At the r²SCAN+rVV10 level, the etch step *RuBr + *Br → RuBr2(g) (the Ru is an adatom, and takes Br from the terrace) on RuAl(110) with 1.0 Br per nm² on its terrace (1.00 nm² cell) (remark: r2SCAN+rVV10's magnetism here may be an artefact) shows a QTAIM charge of the reacting Al atom in the transition state of 1.97 e and a QTAIM charge of the reacting Br atom in the transition state of -0.48 e.
At the r²SCAN+rVV10 level, the ligand transfer F* + In(CH3)3 → CH3* + InF(CH3)2, which hands CH3 to a top Al atom (originally bonded to 3 O and 3 F) on fluorine-passivated α-Al2O3(0001) with 15.3 fluorine atoms per nm² (in-plane supercell area: 1.37 nm2) shows a QTAIM charge of the reacting Al atom in the transition state of 2.60 e, a QTAIM charge of the reacting F atom in the transition state of -0.91 e, a QTAIM charge of the reacting In atom in the transition state of 1.34 e and a QTAIM charge of the reacting C atom in the transition state of -0.67 e.
At the r²SCAN+rVV10 level, the reaction O-Al(OMe)2* + H2O → O-Al(OH)(OMe)* + MeOH (co-reactant's ligand exchange; following O-H* + Al(OMe)3 → O-Al(OMe)2* + MeOH; the grafted Al is bonded to one O and one OH of the surface) on α-cristobalite SiO2(101) with a single-silanol density of 4.9 nm⁻² (computational cell spanning 1.63 nm^2) (remark: charges from the smooth valence density) shows a Bader atomic charge on the reacting Al centre at the saddle point of 2.48 e.
At the r²SCAN+rVV10 level, the reaction H2O(g) + H* → OH* + H2(g) (exchange with a surface group; the molecule's H atom bonds to the surface group's H atom, and the rest of the molecule stays on the surface) at a surface Al atom on AlN(11-20), otherwise clean (computational cell spanning 1.07 nm^2) (remark: the saddle may be that of another motion; charges from the smooth valence density) shows a Bader atomic charge on the reacting Al centre at the saddle point of 2.35 e and a Bader atomic charge on the reacting O centre at the saddle point of -1.49 e.